According to DFT-PBEsol, ZrZn (space group P4/mmm) has an E_f of -0.30 eV/atom.
At the r²SCAN+D3(BJ) level, K2CuAs (space group Cmcm) shows an E_f of -0.45 eV/atom.
At the DFT-HSE06 level, K2ScRuO6 (space group Amm2) (remark: doubtful: it includes the strain energy of another functional's geometry) shows an E_f of -1.57 eV/atom.
At the DFT-HSE06 level, RuIr3 (space group P-6m2) (remark: doubtful: it includes the strain energy of another functional's geometry) shows an E_f of 0.05 eV/atom.
According to DFT-PBEsol, CaZn2SnSi (space group I-4m2) has an E_f of -0.22 eV/atom.
At the PET-OMat-S (machine-learned potential) level, Hg2SSe (space group P-4m2) shows an E_f of -0.15 eV/atom.
At the DFT (LDA) level, InYSn2 (space group P4/mmm) shows an E_f of -0.54 eV/atom.
According to r²SCAN-L, RbKAuSb (space group Ama2) (remark: doubtful: it includes the strain energy of another functional's geometry) has an E_f of -0.59 eV/atom.
According to DFT-r2SCAN, SrLaAgAl (space group F-43m) has an E_f of -0.25 eV/atom.
At the MACE-MPA-0+D3(BJ) (machine-learned potential) level, LiAl2BiO6 (space group R3) shows an E_f of -2.29 eV/atom.
According to DFT-PBEsol, MgYScIn (space group F-43m) has an E_f of -0.35 eV/atom.
At the SOGGA level, AgScGeS4 (space group I-4) (remark: doubtful: it relaxed to a cell whose proportions differ from the given one's by over 8%) shows an E_f of -0.73 eV/atom.
At the DFT-HSE06 level, CsK2Ac3Te6 (space group C2/m) shows an E_f of -1.71 eV/atom.
At the TM level, CaGaAlS4 (space group Cmcm) (remark: doubtful: the cell isn't fully relaxed) shows an E_f of -1.29 eV/atom.
According to DFT (LDA), Co3CuAl4 (space group P4/mmm) (remark: doubtful: it includes the strain energy of another functional's geometry) has an E_f of -0.55 eV/atom.
According to MS2, ZnTaPt2 (space group Pmm2) (remark: doubtful: it includes the strain energy of another functional's geometry) has an E_f of -0.52 eV/atom.
According to RPA@r²SCAN, ZrIrCuIn (space group F-43m) has an E_f of -0.48 eV/atom.
According to MACE-MPA-0 (machine-learned potential), VCrIr3Fe3 (space group P-6m2) has an E_f of -0.17 eV/atom.
According to DFT-r2SCAN, LaRu2In2C (space group P4/mmm) has an E_f of -0.24 eV/atom.
At the DFT-HSE06 level, Cs3WO3F3 (space group R3) shows an E_f of -2.57 eV/atom.
According to PET-MAD-S 1.6 (machine-learned potential), MgPt2In (space group P4/mmm) has an E_f of -0.75 eV/atom.
According to PBEsol+D3, NaSeO4 (space group P-1) (remark: doubtful: it includes the strain energy of another functional's geometry) has an E_f of -0.99 eV/atom.
At the PET-MAD-S 1.6 (machine-learned potential) level, TiCuAl3 (space group P3m1) shows an E_f of -0.18 eV/atom.
According to PET-OMAD-S (machine-learned potential), TaWAs2 (space group Imm2) has an E_f of -0.25 eV/atom.